Calculations on the (001) surface of Mg2GeO4 (Fddd) (5.4 Å film) with r²SCAN yield a calculated energy band gap of 3.5 eV. As measured, Mg2GeO4 (spinel, Fd-3m) has an optical gap of 5.1 eV (film, spectroscopic ellipsometry). With HSE, we obtain for Ge<sub>2</sub>Sn<sub>4</sub>S<sub>4</sub>TeSe (Cm) a calculated energy band gap of 1.2 eV. With PBEsol+DMFT, we obtain for a Rh<sub>5</sub>Co(10-10) slab (P-3m1) (6.9 Å film) a calculated energy band gap of 0.0 eV. Calculations on Ti<sub>2</sub>MoNi (P4/mmm) with optB88-vdW yield a calculated energy band gap of 0.0 eV. With r2SCAN+D3(BJ), we obtain for a RbScHgBr<sub>6</sub>(11-20) slab (P312) (3.5 Å film) a calculated energy band gap of 3.5 eV. With rVV10, we obtain for an ultrathin sheet of ordered In<sub>0.75</sub>Ga<sub>0.25</sub>Se (Cm) (2 layers) a calculated energy band gap of 0.7 eV. With vdW-DF-C09, we obtain for Ag<sub>3</sub>In<sub>2</sub>Sb<sub>2</sub> (P-1) a calculated energy band gap of 0.0 eV. Calculations on CaLaS<sub>2</sub> (P4/mmm) with HISS+SOC yield a calculated energy band gap of 0.0 eV. With r²SCAN, we obtain for Cs3RbHg4 (P1) a calculated energy band gap of 0.0 eV. With HSE, we obtain for a ScSnO<sub>2</sub>(11-20) slab (R-3m) (6.4 Å film) a calculated energy band gap of 0.4 eV. With GAM, we obtain for a ScCo<sub>2</sub>BSi(100) slab (I4mm) (7.2 Å film) a calculated energy band gap of 0.0 eV. Calculations on a V<sub>9</sub>Ir(110) slab (C2/m) (7.9 Å film) with r²SCAN yield a calculated energy band gap of 0.0 eV. With HSE, we obtain for Cu2In2SeS3 (C2) a calculated energy band gap of 1.2 eV. In experiments on CuInS1.5Se0.5 (alloy, I-42d), the band gap is 1.3 eV (film, spray pyrolysis). Calculations on Ba<sub>3</sub>CaMg (Cmcm) with GGA-PBEsol yield a calculated energy band gap of 0.0 eV. Calculations on a Mo<sub>3</sub>Ru<sub>5</sub>(11-20) slab (P-6m2) (6.8 Å film) with HISS yield a calculated energy band gap of 0.0 eV. With r2SCAN+D3(BJ)-ATM, we obtain for Ti<sub>3</sub>C<sub>2</sub>O (C2/m) a calculated energy band gap of 0.0 eV. Calculations on a Nb<sub>4</sub>W<sub>3</sub>Mo<sub>4</sub>(110) slab (C2/m) (8.9 Å film) with HSE yield a calculated energy band gap of 0.0 eV. With HSE, we obtain for W<sub>2</sub>Mo<sub>4</sub>RuIr (Pmmm) a calculated energy band gap of 0.0 eV. Calculations on a LaAgO(100) slab (P4/nmm) (12.0 Å film) with HSE yield a calculated energy band gap of 0.0 eV. Calculations on an ultrathin sheet of V<sub>3</sub>Te<sub>2</sub> (I4/mmm) (3 layers) with HSE06+D3(BJ) yield a calculated energy band gap of 0.0 eV. With HISS, we obtain for V4Cr5 (I4/mmm) a calculated energy band gap of 0.0 eV. With r²SCAN, we obtain for Zr<sub>6</sub>PtPd (I4/mmm) a calculated energy band gap of 0.0 eV. With HSE, we obtain for the (110) surface of FePd2Zn (P4/mmm) (7.8 Å film) a calculated energy band gap of 0.0 eV. Calculations on a TiCoP(001) slab (Pnma) (6.8 Å film) with r2SCAN+rVV10 yield a calculated energy band gap of 0.0 eV. With WC, we obtain for a Bi<sub>3</sub>SbS<sub>6</sub>(110) slab (Cmc2<sub>1</sub>) (8.5 Å film) a calculated energy band gap of 1.5 eV. With HSE06+D3, we obtain for In<sub>2</sub>Te<sub>4</sub>S (C2/m) a calculated energy band gap of 1.2 eV. With HSE, we obtain for the (100) surface of SrNiGa3 (I4mm) (8.5 Å film) a calculated energy band gap of 0.0 eV. With PBEsol+DMFT, we obtain for the (11-20) surface of PtNiO2 (R-3m) (7.1 Å film) (remark: not the ground state) a calculated energy band gap of 0.0 eV. Calculations on a (10-10) film of Rb2LiCrI6 (about 14 Å thick (on the ordered crystal's own axes)) with HSE03 yield a calculated energy band gap of 1.9 eV. With HSE, we obtain for the (10-10) surface of MgYRh (P-62m) (6.3 Å film) a calculated energy band gap of 0.0 eV. With HSE, we obtain for Sn<sub>2</sub>PbCd<sub>2</sub>S<sub>5</sub> (C2/m) a calculated energy band gap of 0.9 eV. With r2SCAN+rVV10, we obtain for CaZnIn (P-62m) a calculated energy band gap of 0.0 eV.